DFT results

| compound | symmetry | case | functional | intragranular κ_lat along the a axis (grain size 100 nm) [W/mK] | single-grain lattice thermal conductivity κ_l (b axis, 100 nm grain) [W/mK] | lattice thermal conductivity κ_L of an individual 100 nm crystallite along the c axis [W/mK] |
|---|---|---|---|---|---|---|
| LuInO3 | P63cm | at 600 K | r²SCAN | 3.0 | 3.0 | 3.3 |
| rhombohedral YBiSe3 | R3m, #160 | calculated at 600 K | r2SCAN+rVV10 | 1.5 | 1.5 | 0.32 |